compound	case	theory	remark	result
α-cristobalite SiO2(101) surface with a single-silanol density of 4.9 nm⁻²	reaction O-H* + SiMe3(OEt) → O-SiMe2(OEt)* + CH4 (first ligand exchange), in-plane supercell area 1.63 nm²	r²SCAN+rVV10	not checked against measurements	adsorption energy before reaction, E(adsorbed) − E(separated) -0.87 eV; reaction energy from separated reactants to separated products -1.99 eV; reaction energy excluding product desorption (separated reactants to adsorbed products) -2.17 eV; desorption energy of the gas-phase product 0.18 eV
β-Si3N4(0001) (clean surface)	etch step CCl4(g) → CCl3 (near the surface, with no covalent bond to it) + Cl (on 1 Si), where the CCl3 is held as a cation (CCl4 breaking its C-Cl bond), A_cell = 1.50 nm²	HSE06-D3(BJ)//r²SCAN+rVV10	not checked against measurements; the surface is metastable, as it has a lower form	E_ads = E(surface + reactant) − E(surface) − E(reactant) -0.94 eV
clean Si(001)-2×1, strained by −1.5% in its plane	reaction Ge2H6(g) → GeH3* + GeH3* (dissociative adsorption; the two halves go to facing atoms of two dimer rows) at whichever two nearby dimer atoms give the lowest path (bare Si and bare Si), 2.29 nm² cell	r²SCAN+rVV10	not checked against measurements	adsorption energy before reaction, E(adsorbed) − E(separated) -0.68 eV; reaction energy at the most stable site found, from separated reactants to product -2.54 eV
hydrogen-passivated Ge(100)-2×1 surface with one hydrogen atom on each dimer atom	etch step (*Ge)2GeF2 + HCl(g) → (*Ge)GeClF2 + *GeH (HCl breaking the Ge-Ge back bond; once the site has reacted with 1 HF), A_cell = 1.28 nm²	HSE06-D3(BJ)//r²SCAN+rVV10 with a ωB97M-V cluster correction	not checked against measurements	E_ads = E(surface + reactant) − E(surface) − E(reactant) -0.28 eV; ΔE_rxn from isolated reactants to product -0.21 eV